rhombohedral ZrTiAs₂(112̄0) slab (No. 160), slab thickness = 7.3 Å; PET-OMat-S (machine-learned potential); surface energy: 1.3 J m-2
rhombohedral BaLaNO (No. 160), Hf(La) defect, sublattice concentration 1/7; TASK; computed largest Eg near the Fermi energy: 1.674 eV; computed highest occupied to lowest unoccupied eigenvalue gap: 0.000 eV
La₅P₄As, film, in (001) orientation,, around 11 Å thick, {110} surface in the parent cubic setting, substitutional Sc on the outermost La sites; r2SCAN; near-Fermi-level density of states (DOS, window half-width ≈ 0.2 eV): 0.464 states/eV per atom
tetragonal Zr₅Ru₄Cu(1 1 0) slab (No. 123), slab thickness = 4.6 Å; r2SCAN; near-Fermi-level density of states (DOS, window half-width ≈ 0.2 eV): 0.738 states/eV per atom
monoclinic Hf₃Se₄(0 1 0) slab (No. 12), slab thickness = 8.9 Å; HSE06; computed energy band gap: 0.0 eV
orthorhombic Mo₂IrRh (No. 25), Mo(Rh)⁰ defect, calculated in a cell of 32 atoms; HSE06; near-Fermi-level density of states (DOS, window half-width ≈ 0.4 eV): 0.653 states/eV per atom
orthorhombic Hf₂TiGeO₈ (No. 47); HSE06; computed largest Eg near the Fermi energy: 3.471 eV; computed highest occupied to lowest unoccupied eigenvalue gap: 3.471 eV
MoPt₂, film, in (001) orientation,, ~12 Å thick, outermost Pt replaced by Pd; WC; near-Fermi-level density of states (DOS, window half-width ≈ 0.2 eV): 0.939 states/eV per atom
RbLiTeCl6 (P312), neutral Rb interstitial, 27-atom cell; LDA; total magnetic moment per cell: 0.997 μB; maximum atom-resolved spin moment: 0.110 μB
monoclinic RhPt₂Ge₄(0 1 0) slab (No. 12), slab thickness = 5.0 Å; WC (remark: doubtful: it includes the strain energy of another functional's geometry); surface energy: 1.4 J m-2
monoclinic InGa₃N₂Sb₂ (No. 5); r2SCAN; enthalpy of formation: -0.1 eV per atom
triclinic KHSe₃(0 0 1) slab (No. 2), slab thickness = 12.6 Å; PET-OMat-S (machine-learned potential); surface energy: 0.1 J m-2